Calculated properties

- ordered SnAs$_{0.8}$P$_{0.2}$(001) slab [I4/mmm], film thickness 14.2 Å: DFT-PBEsol (remark: doubtful) mean density of states in a window of roughly ±0.2 eV centred on E$_F$ 0.407 states/eV per atom
- Ga$_3$BAs$_4$ [P3m1], neutral vacant B site, vs. pure elements, 32 atoms/cell: DFT-r2SCAN E$_{form}$ 0.7 eV